Calculated properties

rev-vdW-DF2 predicts that dissociation of adsorbed Nb(CH₃)Cl₂ into Nb(CH₃)Cl* and Cl* on Si-terminated NbSi₂(101̄2) (remark: this method puts whole depositions too far uphill; the surface itself rearranges) has a reaction energy for separately adsorbed reactants and products of -0.02 eV.
r2SCAN + T-matrix and Boltzmann transport gives a substitutional Ti impurity at the Si site (Ti_Si) in 4H-CSi (space group P6₃mc) (4H, Si(k) site, neutral charge state, defect concentration 1×10²⁰ cm⁻³) (remark: this method missed its lab check) a mean defect scattering rate of 2 THz phonons of 0.20 ns⁻¹, a mean defect scattering rate of 3 THz phonons of 1.2 ns⁻¹, a mean defect scattering rate of 4 THz phonons of 5.1 ns⁻¹, a mean defect scattering rate of 6 THz phonons of 130 ns⁻¹, a mean defect scattering rate of 8 THz phonons of 120 ns⁻¹ and a mean defect scattering rate of 12 THz phonons of 55 ns⁻¹.
HSE06//r2SCAN+rVV10 gives the removal of one surface atom as LaBr3(g) on reconstructed hydroxylated (0001) surface of hexagonal La₂O₃ with 7.5 of its OH groups per nm² replaced by bromine (1.20 nm^2 surface supercell) (remark: not checked against measurements; a rebuilt layer, which a real surface needn't reach; an upper bound) an E_removal (easiest site found, any ligands from the surface) of 5.11 eV.
rev-vdW-DF2 on r2SCAN+rVV10 geometries predicts that the reaction Si-C + H2O → Si-OH + H-C of one molecule with one Si-C bond in amorphous SiCN:H with a hydrogen content of 39 at.% (simulation cell Si₃₆N₂₂C₂₈H₅₄) (lowest-lying among such bonds considered) (remark: the same calculation in r2SCAN+rVV10 missed its lab check on reaction energies; the glass is a bond-switching model) has a ΔEr with respect to the isolated gas molecule and the empty glass host (exothermic if < 0) of -1.97 eV.
transition-state theory on r2SCAN+rVV10 predicts that the reaction RuCp2 → C10H9Ru* + H* (by C-H scission; RuCp2 = bis(cyclopentadienyl)ruthenium) at a full inhibitor layer of butanethiol (bound by BuSH → C4H9S* + ½ H2; 6.1 per nm²) on Cu (111), bare (at a gas pressure of 10 Pa, in a 1.48 nm² simulation cell) (remark: not checked against measurements; a surface atom is drawn up, over an unknown barrier; from a constrained structure, not a true saddle; with estimated vibrations) has a kB T² d ln k/dT for the reaction from the adsorbed state at 250 °C of 4.69 eV, a log10 of the pre-exponential factor for the reaction from the adsorbed state in s⁻¹ at 250 °C of 12.7, a log10 k_fwd (k_fwd in s⁻¹, adsorbed reactant) at 250 °C of -32.5 and a decadic logarithm of the reaction probability per incident molecule at 250 °C of -46.2.
rev-vdW-DF2 gives CCH₂CHC* + O* → CCHCHC* + OH* on Ir(211) (remark: this method missed its lab check) a transition-state energy relative to the separately adsorbed reactants of 1.23 eV.
r2SCAN on r2SCAN+rVV10 geometries gives reacted NF3 (split into N (on Si) and 3 × F (on Si)) on Si(100)-2×1 surface saturated with H–Si–Si–OH dimers, all oriented the same way within a row (surface coverage 0.85 nm⁻²) (remark: other products may be lower) a ΔE_vac (adsorbate-covered minus adsorbate-free surface) of 0.65 eV.
RPBE ΔSCF on r2SCAN+rVV10 geometries predicts that a C atom (in C11H24N3Zr, which has no bond to the surface; bonded to 3 H and N; C-N 1.44 Å) of reacted ZrCp(NMe2)3 (turned into C11H24N3Zr (with H from the slab, with no bond to the surface)) on Ru(0001), with a full layer of H in fcc hollows (coverage 0.99 per nm²) (remark: not checked against measurements; other products may be lower; the hole is probably overscreened in this small cell; a charge-transfer final state, so the main line may lie higher) has a C 1s binding energy plus the adsorbate-free surface's work function, minus the 1s binding energy of C bonded to 3 H and N in gas-phase ZrCp(NMe2)3 of 0.48 eV.